First-principles data

Within r2SCAN+rVV10, Mn$_{13}$Si$_3$ (space group Pm$\bar{3}$m, No. 221) (remark: doubtful: the run may have ended in a false, metastable or unconverged electronic or spin state) is found to have a density of states within about 0.4 eV of the Fermi energy of 0.650 states/eV per atom, a spin polarization around the Fermi energy of -21.52 % and a maximum atom-resolved spin moment of 3.571 Bohr magnetons.